## rutile SnO<sub>2</sub>, clean (110) surface, ordered monolayer of the amine C12H27N (R-NH2 → RNH2*, R = dodecyl), molecular coverage 4.66 nm⁻², 2 per periodic cell
optB88-vdW on rev-vdW-DF2 geometries results
remark: this kind of calculation missed its lab check; sensitive to the slab's thickness; such changes were mostly too negative; not every molecule is bonded to the surface
work function shift ΔΦ on coating (vacuum-level step, excluding band bending): -2.38 eV

## cubic Y<sub>2</sub>O<sub>3</sub>, Bi<sub>Y</sub> center, at the Y site with 6 O neighbors (average distance 2.28 Å), spin moment 1 μB in the +1 charge state and 0 μB in the 0 charge state
HISS results
remark: one charge is never the lowest (negative U); the host also self-traps holes; such values missed their lab check
classical (Franck-Condon) emission energy for radiative hole capture at charge 0: 1.05 eV
Franck-Condon photoionization energy for hole release from charge +1: 3.37 eV

## the gas-phase dissociative ionization e⁻ + Ti(CH2tBu)Cl3 → Ti(CH2tBu)Cl2 + Cl⁺ + 2 e⁻
B2GP-PLYP-D3(BJ)//ωB97X-D3(BJ) results
remark: not checked against measurements
thermodynamic threshold (T = 0 K): 17.27 eV

## gaseous Se(tBu)2, name: bis(tert-butyl)selenium
ωB97M-V//ωB97X-D3(BJ) results
remark: not checked against measurements; spin-contaminated; the ion is at best metastable
VDE of the anionic complex of weakly interacting fragments: 2.08 eV

## bare NiAl(110), ordered monolayer of the carboxylic acid C12H24O3 (R-COOH → RCOO* + ½ H2, R = 11-hydroxyundecyl), 4.33 molecules per nm², 1 per cell
rev-vdW-DF2 results
remark: this kind of calculation missed its lab check
adlayer thickness from the outermost atom of the uncoated surface to that of the adsorbates, disregarding hydrogen: 14.3 angstrom

## hexagonal La<sub>2</sub>O<sub>3</sub>, N<sub>O</sub>-Si<sub>La</sub> pair, charge +3, spin 1/2, on the O site with 4 La at a mean 2.39 Å, about C1 symmetry, nucleus: Si with 3 O at 1.63 to 1.64 Å and 1 N at 1.82 Å, part of the defect, 1.82 Å from the atom with the most spin
PBEsol on HSE06 geometries results
spin-up minus spin-down electron count in the atom's Voronoi cell: 0.008 electrons

## bare InP film surface, (110) orientation, reaction H2 → H* + H* (dissociative adsorption), slab model with a 1.47 nm² lateral cell
r²SCAN+rVV10 results
d(H–P) at the TS (bond formed): 1.71 angstrom
d(H–In) at the TS (bond formed): 1.88 angstrom
d(H–H) at the TS (bond cleaved): 1.14 angstrom
lower bound on ν<sub>imag</sub> at the transition state: 1253 1/cm

## bare monoclinic HfO2(-111), ligand transfer O* + TaF5 → O-TaF4* + F*, which hands F to a top Hf atom (originally bonded to 6 O), 1.31 nm² cell
transition-state theory on ωB97M-V//r²SCAN+rVV10 results
remark: not checked against measurements; a higher saddle may lie on the way
common logarithm of the elementary-step rate constant in s⁻¹ at 150 °C, referenced to the adsorbed state: 4.0
common logarithm of the elementary-step rate constant in s⁻¹ at 250 °C, referenced to the adsorbed state: 5.5
common logarithm of the elementary-step rate constant in s⁻¹ at 350 °C, referenced to the adsorbed state: 6.5

## amorphous In-Zn oxide (In:Zn = 2:1), Zn atom (bonded to 4 O; 3.88 Å from the defect) at interstitial H (charge -1; as a hydroxyl; nearest metals In at 2.4 Å, In at 2.7 Å, In at 2.7 Å, In at 3.3 Å and In at 3.4 Å)
LAK on r²SCAN geometries results
remark: such values missed their lab check; a learned potential made the glass; it may ionize in a larger cell; metals trap two of the electrons, and in HSE06 such forms are almost never as stable as charge +1
C_Q(⁶⁷Zn): 19.3 MHz

## tetragonal ZrSiO<sub>4</sub> (space group I4<sub>1</sub>/amd, #141), La<sub>Zr</sub>-H<sub>i</sub> pair, charge +2, spin 1, about C1 symmetry, nucleus: H with 1 O at 0.99 Å and 1 La at 2.67 Å, part of the defect, 6.53 Å from the atom with the most spin
HSE06 hybrid DFT results
remark: the defect's images may have set the spin's place
¹H Fermi contact coupling: -0.02 MHz
¹H anisotropic hyperfine constant b (A∥ = a + 2b): 0.20 MHz
spin-up minus spin-down electron count in the atom's Voronoi cell: 0.000 electrons

## CoSi<sub>2</sub>(111) with an Si-Co-Si surface trilayer, originally bare, with an adsorbed O density of 3.6 atoms nm⁻², removal of one surface atom as SiO(g), periodic surface cell, 1.10 nm² in area
r²SCAN+rVV10 results
remark: not checked against measurements; a rebuilt layer, which a real surface needn't reach; an upper bound
lowest removal energy found among the sites, with any ligands supplied by the surface: 4.61 eV

## Ho-doped antipolar orthorhombic Pbca Hf<sub>0.5</sub>Zr<sub>0.5</sub>O<sub>2</sub> with 6.25% Ho on the cation sites and 1.56% charge-compensating O vacancies on the O sites, σ = 0, single SQS configuration, Hf<sub>15</sub>Zr<sub>15</sub>Ho<sub>2</sub>O<sub>63</sub>
DFT-LDA results
remark: not checked against measurements
min(a<sub>pc</sub>, b<sub>pc</sub>, c<sub>pc</sub>): 4.984 angstrom
b<sub>pc</sub> (a<sub>pc</sub> ≤ b<sub>pc</sub> ≤ c<sub>pc</sub>): 5.043 angstrom
largest of the three pseudocubic cell lengths: 5.205 angstrom

## breakdown of WO(C<sub>2</sub>H<sub>5</sub>)F<sub>3</sub> already adsorbed on tungsten (110) into WOF<sub>3</sub>* and C<sub>2</sub>H<sub>5</sub>*
harmonic transition-state theory on optB88-vdW//rev-vdW-DF2 results
remark: the same calculation in rev-vdW-DF2 missed its lab check on barriers
lg(k<sub>fwd</sub>/s⁻¹) at 200 °C: 7.1
lg(k<sub>fwd</sub>/s⁻¹) at 300 °C: 8.2
lg(k<sub>fwd</sub>/s⁻¹) at 400 °C: 9.0
log10 of the backward rate constant in site⁻¹ s⁻¹ at 300 °C and unit coverages: 0.0

## pristine ruthenium (0001) substrate, C atom (bonded to H and 2 C, and to Ru of the surface; C-C 1.44 to 1.45 Å, C-surface Ru 2.42 Å) of intact adsorbed Mo(C6H6)2, adsorbate coverage of 0.99 per nm²
PBEsol ΔSCF on r²SCAN+rVV10 geometries results
remark: not checked against measurements; partly dissociated, with a bond stretched by over 18%; at best metastable, as a reacted form is lower
core-level C 1s binding-energy shift (relative to C bonded to H, 2 C and Mo in gaseous Mo(C6H6)2, after adding the adsorbate-free surface's work function): -0.29 eV

## amorphous In-Ga-Zn oxide (In:Ga:Zn = 2:1:3), O atom (bonded to 2 In and 2 Zn; 2.72 Å from the defect) at an O vacancy holding one H (charge -1; as H on metal; the missing O was bonded to 3 In and 1 Zn; nearest metals In at 2.0 Å, Zn at 2.4 Å, In at 2.4 Å, In at 2.5 Å and Zn at 2.9 Å)
LAK on r²SCAN geometries results
remark: such values missed their lab check; a learned potential made the glass; metals trap two of the electrons, and in HSE06 such forms are almost never as stable as charge +1; includes a lasting rearrangement of the glass
¹⁷O C_Q: 2.60 MHz

## hexagonal TaSi<sub>2</sub> (space group P6<sub>2</sub>22, #180), free-standing [2-1-10] NW (diameter 1.07 nm), 30 atoms/cell, cell formula Ta<sub>10</sub>Si<sub>20</sub>
RPBE on rescaled r²SCAN geometries results
remark: partly reconstructed from the ideal cut; functionals differ widely on its moments
Fermi-level DOS per atom: 0.637 states/(eV atom)

## cubic Rh (space group Fm-3m, #225), freestanding 3.95-nm-thick (111)-oriented thin film, number of atomic layers: 18, T: 300 K, transport axis: [1-21]
r2SCAN meta-GGA results
remark: not checked against measurements; magnetic here, unlike the bulk, perhaps spuriously; functionals differ widely on its moments
conductance per unit width in the ballistic limit: 91.1 G₀/nm
area-specific ballistic conductance G<sub>bal</sub>/A: 1.79 ×10¹⁵ S/m²
ballistic G/A as a fraction of the bulk value: 0.774
electrical conductivity normalized to the bulk value for the same constant relaxation time: 0.665
majority-spin ballistic conductance fraction G<sub>maj</sub>/(G<sub>maj</sub> + G<sub>min</sub>): 50 %

## surface site with coordination number 5 on α-AlF<sub>3</sub>(01-12), reaction Al(OiPr)* + F* + iPrOH(g) → Al(OiPr)2* + HF(g) at a top Al atom (originally bonded to 5 F), periodic surface cell, 1.92 nm² in area
rev-vdW-DF2//r²SCAN+rVV10 results
remark: not checked against measurements; a state may be metastable
ΔE of ligand uptake: 0.92 eV

## hydroxylated (101) face of α-cristobalite SiO<sub>2</sub> with 4.9 OH nm⁻² present as single silanols, band of the Hf-H stretch of HfH bonded to four O (one mode per cell) at the reacting site after the step O-Hf(OMe)3* → O-HfH(OMe)2* + H2C=O (earlier: Hf(OMe)4 monomer binds at O-H and loses OMe as MeOH), computational cell 1.6 nm² in area
DFT (PBEsol) results
remark: another conformer than in r2SCAN+rVV10; the product may have lower forms
mean bond distance of the stretching bonds: 1.843 angstrom

## pristine (10-10) face of AlN, ordered monolayer of the phosphonic acid C12H24F3O3P (R-PO(OH)2 → RPO3H* + H*, R = 12,12,12-trifluorododecyl, H* on a surface anion), molecular coverage 3.24 nm⁻², 1 per periodic cell
rev-vdW-DF2 results
remark: this kind of calculation missed its lab check; such changes were mostly too negative; protons moved, so the layer isn't quite the equation's product
work function shift ΔΦ on coating (vacuum-level step, excluding band bending): 1.50 eV

## wurtzite GaN, Mn<sub>Ga</sub>-v<sub>N</sub> pair, charge +3, spin 2, about Cs symmetry, nucleus: Ga with 4 N at 1.92 to 1.98 Å, 2.97 Å from the atom with the most spin, mean of 2 alike
HSE06 hybrid DFT results
e²qQ/h for ⁶⁹Ga: 14.9 MHz
quadrupolar asymmetry parameter η<sub>Q</sub>: 0.63
spin-up minus spin-down electron count in the atom's Voronoi cell: 0.010 electrons
s-projected spin magnetization within the atom's PAW sphere: 0.002 electrons
site-projected net spin of p character (PAW sphere): 0.005 electrons
d-orbital spin population in the atom's PAW sphere: 0.002 electrons

## cubic AuAl<sub>2</sub> (space group Fm-3m, #225), free-standing [110] NW (diameter 1.16 nm), wire stoichiometry Al<sub>16</sub>Au<sub>9</sub>, 25 atoms in the 1D unit cell, temperature 300 K, axial current flow
r2SCAN meta-GGA results
remark: not checked against measurements
ballistic quantum conductance at ΔE<sub>F</sub> = -0.2 eV: 8.65 G₀
ballistic quantum conductance at ΔE<sub>F</sub> = -0.1 eV: 8.96 G₀
ballistic quantum conductance at ΔE<sub>F</sub> = +0.1 eV: 8.96 G₀
ballistic quantum conductance at ΔE<sub>F</sub> = +0.2 eV: 8.32 G₀

## amorphous Ga-Zn-O with Ga:Zn = 1:5, Ga atom (bonded to 4 O; 3.22 Å from the defect) at an O vacancy with one H 2.4 Å away (charge -1; as H on metal; the missing O was bonded to 4 Zn; the metals nearest to the vacant site are Zn at 1.6 Å, Zn at 1.6 Å, Zn at 1.8 Å, Zn at 2.3 Å and Zn at 3.2 Å)
LAK on r²SCAN geometries results
remark: such values missed their lab check; a learned potential made the glass; the structure isn't a minimum in HSE06; it may ionize in a larger cell; metals trap two of the electrons, and in HSE06 such forms are almost never as stable as charge +1
⁷¹Ga quadrupole coupling C_Q (eQV_zz/h): -14.6 MHz

## cubic HfC (space group Fm-3m, #225), Mn diffusion by exchange with a vacancy, on the Hf sublattice, in a pair with one Hf vacancy
PBEsol on r²SCAN geometries results
remark: not checked against measurements
E<sub>b</sub>(solute–vacancy), with E<sub>b</sub> > 0 for attraction: 1.14 eV